Simulation summary

CrRu3 (space group P63/mmc)
functional: r²SCAN
bulk modulus B_0: 243 GPa

TbGa3 (space group P63/mmc)
functional: r²SCAN
remark: 4f levels left out
calculated band gap: 0.0 eV

V3Si2O8 (space group Cmce)
functional: r²SCAN+rVV10
bulk modulus B_0: 191 GPa

CoIn2 (space group Fddd), (001) face
functional: RPA, on RPBE's structures
RPA adsorption energy of CO: -0.59 eV

Ca2CrWO6 (space group P-1)
functional: r²SCAN+U
calculated band gap: 1.1 eV

RuNbO4 (space group C2/m), spin-paired calculation
functional: r²SCAN
volume per atom: 11 Å^3/atom

FeNi9Ga2 (space group P4/mmm)
functional: r²SCAN
shear modulus: 99 GPa
Young's modulus: 256 GPa

CuBe2AlTe4 (space group I-42m)
functional: HSE06
calculated band gap: 2.3 eV

ordered CdTe0.25S0.75 (space group R3m)
functional: the study of doping limits (r²SCAN+rVV10, against HSE06's band edges)
n-type Fermi-level limit below E_C: -0.53 eV
p-type Fermi-level pinning energy above the valence-band maximum: -0.72 eV

monoclinic Dy2O3 (space group C2/m)
functional: derived from the study of a defect (r²SCAN, against HSE06's band edges), and from the study of self-trapping (r²SCAN, with the carrier's self-interaction removed)
energy to replace an electron hole with H⁺: -1.06 eV

Sc2Cu2Si3 (space group Cmcm), (112) face
functional: r²SCAN
E_vac − E_F: 4.3 eV

chalcopyrite AgAlS2
functional: derived from HSE06, and from the study of doping limits (r²SCAN, against HSE06's band edges)
energy difference between the n-type and p-type doping limits: 2.04 eV